Calculated properties

When the reaction O-H* + Mn(EtCp)2 → O-Mn(EtCp)* + EtCpH (Mn(EtCp)2 = bis(ethylcyclopentadienyl)manganese) on amorphous SiO2 with 4.1 OH/nm² (1.45 nm² cell) is calculated with HSE06-D3(BJ)//r2SCAN+rVV10 (remark: not checked against measurements; one patch of a glass that a learned potential made; the slab has a lower form), the energy required to desorb the gaseous product is 1.31 eV.